According to G0W0@r2SCAN (with r2SCAN's spin-orbit coupling added), Bi<sub>4</sub>ZrTi<sub>2</sub>O<sub>12</sub> (#41) has a calculated least direct gap by G0W0 with spin-orbit coupling of 4.21 eV and a calculated excess of the least direct gap over the band gap by G0W0 with spin-orbit coupling of 0.20 eV.